Simulation summary

* diamond cubic silicon, complex of a substitutional C dopant and a substitutional S dopant, charge +1, spin 1/2, about C3v symmetry, nucleus: Si with 4 Si at 2.35 to 2.37 Å, 3.37 Å from the atom with the most spin, mean of 3 alike: PBEsol on HSE06 geometries (remark: sensitive to the k-mesh; rough, as it's sensitive to the k-mesh; the isotropic part lacks core polarization) isotropic ²⁹Si hyperfine coupling a -14.1 MHz, axial ²⁹Si hyperfine coupling b (A∥ = a + 2b) -3.73 MHz